Task: estimate the r²SCAN+rVV10 result for NiNpRbSe<sub>3</sub> [P2<sub>1</sub>/m].
Answer: magnetic moment per atom 0.00 μB/atom

Q: What does r²SCAN+U give for HgCdNiF6 [P-31c]?
A: The magnetic moment per atom is 0.00 μB/atom.